| Compound | Case | Functional | Remark | Quadrupole coupling C_Q of ¹⁷O [MHz] |
|---|---|---|---|---|
| amorphous In-Ga-Zn oxide (In:Ga:Zn = 1:4:1) | O atom (bonded to 1 In, 1 Ga and 2 Zn at 1.94 to 2.22 Å), defect-free, quenched sample 5 | HSE06 on r²SCAN geometries | such values missed their lab check; a learned potential made the glass; the sign means little, as η is near 1 | 2.53 |